First-principles data

Ba3In8Al6Si6O35F2 (C2) | G0W0@r2SCAN | theoretical difference between the direct and fundamental G0W0 band gaps without excitonic effects 0.00 eV
CaCu2O4 (I41/a), (211) surface | r2SCAN+U | specific surface energy 1.39 J/m2